- non-crystalline SiO2 carrying 4.1 OH per nm² of surface, W atom (in a molecule with no bond to the surface; bonded to 6 Cl) of intact adsorbed WCl6, areal coverage of 0.69 per square nanometer: r2SCAN+rVV10 (remark: one small patch, and a learned potential made the glass; the surface is metastable, as it has a lower form) minimum W–Cl bond length 2.24 Å, longest W–Cl bond length 2.40 Å, z − z(top heavy atom of the adsorbate-free surface) 0.6 Å